## reaction Rh(hfac)(CO)2* → Rh(CO)2* + hfac* on Rh(111) precovered with 4.5 C2H5 per nm², 1.57 nm² cell, hfac: hexafluoroacetylacetonate
RPBE//rev-vdW-DF2 results
remark: the reactant is unbound in this method, so this means little
forward barrier Ea,fwd, referenced to the adsorbed reactant: 3.19 eV